Crystal	Case	Functional	Remark	Heat of reaction at 298 K (ΔH) [eV]
reaction 5 Ti(N(CH3)2)2Cl2(g) + 11 Si2Cl6(g) → Ti5Si3(s) + 19 SiCl4(g) + 10 CH3NCH2(g) + 5 H2(g)	-	ωB97M(2) with measured sublimation enthalpies and rev-vdW-DF2's formation energy of the solid	the same calculation in ωB97M-V missed its lab check	11.35
overall reaction W(CO)₆(g) + (18/5) CH₃CH(CH₃)OH(g) → W(s) + (24/5) CH₃C(CH₃)O(g) + (12/5) CO₂(g)	-	ωB97M-V with measured sublimation enthalpies	this method missed its lab check	-1.35
reaction 1/3 [CuI]3(g) + 1/2 H2(g) → Cu(s) + HI(g)	-	ωB97M-V with measured sublimation enthalpies	this method missed its lab check	0.29
reaction Co(iPr-amd)2(g) + 5 SiH2Cl2(g) → CoSi2(s) + 3 SiCl2(g) + 6 C2H2(g) + 4 HCN(g) + 12 H2(g) + 4 HCl(g)	iPr-amd: N,N'-diisopropylacetamidinate	ωB97M(2) with measured sublimation enthalpies and rev-vdW-DF2's formation energy of the solid	the same calculation in ωB97M-V missed its lab check	27.78
reaction Ir(hfac)(CO)2(g) + 5/3 O3(g) → Ir(s) + 5/2 CF2O(g) + 2 CO2(g) + 5/2 CO(g) + HF(g)	hfac: hexafluoroacetylacetonate	ωB97M(2) with measured sublimation enthalpies	the same calculation in ωB97M-V missed its lab check	-12.35
net reaction Rh(CH₂CHCH₂)(CO)₂ (gas) + 7/2 O₃ (gas) ⟶ Rh (solid) + 5 CO₂ (gas) + 5/2 H₂O (gas)	-	ωB97M-V with measured sublimation enthalpies	this method missed its lab check	-31.12
the reaction Ni(CH2CHCH2)2(g) + 12 H2O2(g) → Ni(s) + 6 CO2(g) + 5 H2(g) + 12 H2O(g)	-	ωB97M(2) with measured sublimation enthalpies	the same calculation in ωB97M-V missed its lab check	-38.64
reaction MoOCl4(g) + 3 SiH3CH3(g) → MoSi2(s) + SiCl4(g) + CO(g) + 5 H2(g) + 2 CH4(g)	-	ωB97M(2) with measured sublimation enthalpies and rev-vdW-DF2's formation energy of the solid	the same calculation in ωB97M-V missed its lab check	-3.73
reaction Ru(Me-amd)2(CO)2(g) + HCHO(g) → Ru(s) + 2 C2H2(g) + 4 HCN(g) + 3 CO(g) + 6 H2(g)	Me-amd: N,N'-dimethylacetamidinate	ωB97M(2) with measured sublimation enthalpies	the same calculation in ωB97M-V missed its lab check	11.31
the reaction TiCl4(g) + 6 SiH2I2(g) → TiSi2(s) + 4 SiClI3(g) + 6 H2(g)	-	ωB97M-V with measured sublimation enthalpies and rev-vdW-DF2's formation energy of the solid	this method missed its lab check	-1.23
reaction Pt(CH3)3Cp(g) + 2 HCHO(g) → Pt(s) + 4 C2H2(g) + 2 CO(g) + 5 H2(g)	-	ωB97M-V with measured sublimation enthalpies	this method missed its lab check	7.19
reaction MoO2(acac)2(g) + 11/3 O3(g) → Mo(s) + 10 CO(g) + 7 H2O(g)	acac: acetylacetonate	ωB97M(2) with measured sublimation enthalpies	the same calculation in ωB97M-V missed its lab check	-22.15
the reaction ScCp2Cl(g) + 1/2 Si2H6(g) → ScSi(s) + 2 CpH(g) + HCl(g)	-	ωB97M-V with measured sublimation enthalpies and rev-vdW-DF2's formation energy of the solid	this method missed its lab check	2.37
5 MoI₄(g) + 3 SiCl₄(g) + 6 H₂(g) → Mo₅Si₃(s) + 10 I2(g) + 12 HCl(g)	-	ωB97M-V with measured sublimation enthalpies and rev-vdW-DF2's formation energy of the solid	this method missed its lab check	6.21
reaction Ni(EtCp)2(g) + SiH4(g) → NiSi(s) + EtCpH(g) + cyclo[C(CHCH3)CHCHCHCH](g) + 2 H2(g)	EtCpH: 1-ethylcyclopentadiene	ωB97M-V with measured sublimation enthalpies and rev-vdW-DF2's formation energy of the solid	this method missed its lab check	-0.78